Within r2SCAN+rVV10 on rescaled r2SCAN geometries, an interstitial C atom in titanium disilicide (space group Cmcm) (under 1 bar each of CH4 and H2, if no compound forms) (remark: not checked against measurements) is found to have a log10 of the carbon solubility (atoms per host atom) at 100 °C of -39.9, a log10 of the carbon solubility (atoms per host atom) at 400 °C of -20.1 and a log10 of the carbon solubility (atoms per host atom) at 800 °C of -10.6. Nb on Al's site in InAlP2 (space group P-4m2) was studied in HSE06, where its full width at half maximum of the emission band at room temperature for electron capture at charge +1 equals 0.23 eV. Within RPBE//rev-vdW-DF2, C2H2 on Ir(100) (remark: the same calculation in rev-vdW-DF2 missed its lab check) is found to have a ΔE_ads (negative for stable adsorption) of -2.96 eV and a ΔEf [CH4(g)/H2(g) reference] of 1.58 eV. SiH2I2 on wurtzite ZnO(0001) hydroxylated with 5.6 bridging OH per square nanometre (coverage 0.92 per nm², intact) was studied in RPBE-D3//r2SCAN+rVV10 (remark: not checked against measurements; the slab has an unscreened polarization field; at best metastable, as a reacted form is lower in r2SCAN+rVV10; a bond of the surface opens), where its binding energy to the surface (negative if bound) equals -1.65 eV. Within LAK on r2SCAN geometries, InAlP2:C (P-4m2, [C] = 6.8×10²⁰ cm⁻³, 6.25% of Al sites) (ordered alloy, periodic array of neutral dopants, at the undoped r2SCAN lattice, site symmetry m, no spin-orbit coupling) (remark: not checked against measurements; another form is close in energy, and other methods may prefer it; one dopant per cell can't show mixed charge states) is found to have a host-band free-carrier count per dopant of 0.00. Within r2SCAN+rVV10, Al_4/CoSi2(111) (bare, Si-Co-Si-terminated) (unreacted with the surface) (remark: this method missed its lab check; the flat form isn't level) is found to have a relative energy of the upright or heaped isomer with respect to the flat-lying isomer of 2.34 eV. the 6-cation-layer unsupported (101) slab of anatase TiO2 (space group I41/amd) (2×1 cell, bare, doped with 2 In for Ti and 1 O vacancy per 39 Å² cell, dopants in the outermost cation layer) was studied in one-shot HSE06 on r2SCAN+rVV10 orbitals and geometries (remark: not checked against measurements), where its solution energy (taking up bixbyite In2O3 and giving off rutile TiO2) equals 1.188 eV per In. Within LAK on r2SCAN geometries, anatase TiO2 (I41/amd) with W on 3.12% of the Ti sites (9.1×10²⁰ cm⁻³) (periodic array of neutral dopants, at the undoped r2SCAN lattice, no spin-orbit coupling) (remark: not checked against measurements) is found to have a ΔEV on doping (host-core aligned) of -0.084 eV, a band-unfolding weight of the VBM state of 99 %, a VBM weight on W of 0.1 %, a VBM spin splitting (minority − majority) of -0.001 eV, a doping-induced conduction band edge shift (aligned at the host cores) of -0.026 eV and an unfolded spectral weight of the conduction band minimum of 86 %. the reaction Si3H8* → SiH3SiH2* + SiH3* on Si-terminated tetragonal WSi2(112) precovered with 14.5 Si per nm² (1.24 nm² cell) was studied in harmonic transition-state theory on rev-vdW-DF2 (remark: this method missed its lab check on clean surfaces' barriers; the layer rearranges into a lower form than its reference; the search may have missed a lower arrangement of the layer), where its reactive sticking coefficient at 300 °C (log10) equals -6.3. An In atom (bonded to 6 O; to 5 O without the defect; 3.92 Å from the defect) at an O vacancy (charge 0; the missing O was bonded to 4 In; nearest metals In at 1.9 Å, In at 2.2 Å, In at 2.3 Å, In at 2.7 Å and In at 3.9 Å) in amorphous multicomponent oxide with In, Ga and Zn cations in a mole ratio of 4:1:1 was studied in HSE06 on r2SCAN geometries (remark: such values missed their lab check, which had only other elements; a learned potential made the glass; the sign means little, as η is near 1), where its ¹¹⁵In quadrupole coupling C_Q (eQV_zz/h) equals -211 MHz. Within G0W0@ωB97X-D3(BJ)//ωB97X-D3(BJ), gaseous Sn(NEtMe)4 (name: tetrakis(ethylmethylamido)tin) (remark: not checked against measurements) is found to have a binding energy of occupied level 14, counted from the highest, with levels of like energy grouped of 14.5 eV, a binding energy of occupied level 15, counted from the highest, with levels of like energy grouped of 15.0 eV, a binding energy of occupied level 16, counted from the highest, with levels of like energy grouped of 15.3 eV, a binding energy of occupied level 17, counted from the highest, with levels of like energy grouped of 15.7 eV, a binding energy of occupied level 18, counted from the highest, with levels of like energy grouped of 16.0 eV and a binding energy of occupied level 19, counted from the highest, with levels of like energy grouped of 16.9 eV. An O atom (bonded to 1 In and 2 Ga; 3.63 Å from the defect) at an O vacancy holding one H (charge -1; as H on metal; the missing O was bonded to 1 In and 2 Ga; nearest metals Ga at 1.7 Å, In at 2.0 Å, Ga at 3.0 Å, Ga at 3.5 Å and Ga at 3.5 Å) in amorphous In-Ga mixed oxide with a molar In-to-Ga ratio of 1:1 was studied in HSE06 on r2SCAN geometries (remark: such values missed their lab check; a learned potential made the glass; it may ionize in a larger cell; metals trap two of the electrons, and in HSE06 such forms are almost never as stable as charge +1; includes a lasting rearrangement of the glass), where its NQCC C_Q for ¹⁷O equals 4.57 MHz. a single interstitial Ni atom in a-ZrO2 (charge +2, mean over cells) was studied in r2SCAN (remark: a learned potential made the glass), where its Bader charge on the nickel (Ni) atom before migration equals 1.26 e, its N↑ − N↓ in the initial state of migration equals 2 μ_B, its dNN(Ni) in the initial state of migration equals 1.98 Å and its host strain energy at the start of the migration path equals 1.98 eV. PH* → H* + P*, MoSi2(110) (tetragonal polymorph), Mo/Si-terminated was studied in harmonic transition-state theory on rev-vdW-DF2 (remark: this method missed its lab check on barriers; the saddle is mainly another motion than the bond's breaking), where its log10(k1/s⁻¹), forward step, T = 200 °C equals 11.0, its log10(k1/s⁻¹), forward step, T = 300 °C equals 11.4, its log10(k1/s⁻¹), forward step, T = 400 °C equals 11.6 and its log₁₀(k_−1/s⁻¹), reverse step, per site with θ = 1 for each reacting adsorbate, T = 300 °C equals 4.5. A C atom (in C14H20HfO; bonded to H, 2 C and Hf, and to Mo of the surface) of reacted Hf(MeCp)2Me(OMe) (rearranged) on bare Mo(110) (coverage 0.65 per nm²) was studied in r2SCAN+rVV10 (remark: other products may be lower), where its C–H bond length equals 1.11 Å, its shortest C–C bond equals 1.42 Å, its maximum C–C bond length equals 1.43 Å, its C–Hf bond length equals 2.55 Å, its adsorbate–surface C–Mo bond length equals 2.67 Å and its z coordinate relative to the highest non-hydrogen atom of the slab without adsorbate equals 2.8 Å. SiHSi(a) → SiH(a) + Si(a) on the Rh(100) facet was studied in r2SCAN+rVV10//rev-vdW-DF2 (remark: not checked against measurements; an adsorbate has partly split), where its surface reaction energy ΔE, each adsorbate in its own cell equals -0.14 eV. the reaction N2H4* + F* → NH2NH* + HF* on Ru(0001) precovered with 11.8 F per nm² (1.02 nm² cell) was studied in harmonic transition-state theory on RPBE//rev-vdW-DF2, where its 200 °C forward rate constant per site at unit coverages, log10(k/s⁻¹) equals 0.8, its 300 °C forward rate constant per site at unit coverages, log10(k/s⁻¹) equals 3.0 and its 400 °C forward rate constant per site at unit coverages, log10(k/s⁻¹) equals 4.5. Within r2SCAN, a F atom occupying an O lattice site paired with a La atom occupying an Al lattice site in alpha-aluminum(III) oxide (space group R-3c) (charge -1) is found to have a Bader effective charge of an individual Al atom at a distance of 2.0 Å from the defect center of 2.46 e, a Bader effective charge of an individual Al atom at a distance of 2.3 Å from the defect center of 2.45 e, a Bader effective charge of an individual O atom at a distance of 2.4 Å from the defect center of -1.62 e, a Bader effective charge of an individual O atom at a distance of 2.5 Å from the defect center of -1.62 e, a Bader effective charge of an individual Al atom at a distance of 2.5 Å from the defect center of 1.50 e and a Bader effective charge of an individual O atom at a distance of 2.6 Å from the defect center of -1.66 e. An Al atom occupying a Ga lattice site paired with a Zn atom occupying a Ga lattice site in gallium mononitride (charge 0, spin 1/2, about C1 symmetry, nucleus: Ga with 4 N at 1.93 to 1.96 Å, 1.95 Å from the atom with the most spin, the 2nd highest in isotropic coupling's size of 3 such) was studied in r2SCAN on HSE06 geometries (remark: the isotropic part lacks core polarization; in a test radical the isotropic part was over 25% off the all-electron value), where its ⁶⁹Ga isotropic hyperfine coupling equals -74.6 MHz and its dipolar hyperfine coupling T(⁶⁹Ga) (A∥ = A_iso + 2T) equals 1.69 MHz. polar orthorhombic (Pca21) Hf0.5Zr0.5O2 with La on 12.5% of the cation sites and compensating vacancies on 3.12% of the O sites ((111) film at 0% biaxial strain, one quasi-random Hf14Zr14La4O62 cell, lowest unconstrained path found for polarization reversal in 32 formula units) was studied in HSE06 on r2SCAN+rVV10 geometries (remark: the saddle is unconfirmed), where its computed energy gap (at the transition state) equals 5.2 eV. CH3CH(CH3)O(a) → CH3C(CH3)O(a) + H(a) on the Co(0001) facet was studied in harmonic transition-state theory on rev-vdW-DF2 (remark: this method missed its lab check on barriers), where its log10(k1/s⁻¹), forward step, T = 200 °C equals 5.4, its log10(k1/s⁻¹), forward step, T = 300 °C equals 6.7, its log10(k1/s⁻¹), forward step, T = 400 °C equals 7.7 and its log₁₀(k_−1/s⁻¹), reverse step, per site with θ = 1 for each reacting adsorbate, T = 300 °C equals 8.4. TaI* dissociation to Ta* + I* on Al-terminated Al3Ta(110) at a preadsorbed C density of 9.3 nm⁻² (1.4 nm² cell) was studied in rev-vdW-DF2 (remark: this method missed its lab check on clean surfaces' barriers; the layer has a lower arrangement that the search missed; the surface itself rearranges; counts from the reactant's rearranged layer; the search may have missed a lower arrangement of the layer; may include a further rebuilding of the surface), where its difference in gas-referenced transition-state energy between the covered and clean surfaces (covered − clean) equals -2.46 eV. Within r2SCAN, a Ga vacancy near the Al2O3/Ga-terminated GaAs(001) interface (3.2 Å into the GaAs from interface 1, the upper cation-terminated (001) face of GaAs against Al2O3, at a site bonded to 4 As) (remark: one site in one model; shallow levels aren't counted; includes a wider rearrangement of the stack; the defect moves or rebonds away from this site) is found to have a charge state with minimum formation energy at the GaAs VBM of 3 e and a stable charge q at the GaAs conduction-band edge Fermi level position of -3 e. Within DD-r2SCAN, F on O's site next to Y on Ge's site in α-quartz GeO2 (space group P3121) (in its lowest form at each charge) (remark: not checked against measurements) is found to have a P_min (q = -2, EF at VBM), lowest principal value of the elastic dipole tensor Pij (P > 0 for expansion) of 2.4 eV, an intermediate principal component of the defect elastic dipole in charge state -2, Fermi energy at the valence-band maximum, positive for a defect that expands the host of 2.8 eV and an elastic dipole tensor, max. principal value (q = -2, EF at VBM, > 0 for expansion) of 11.4 eV.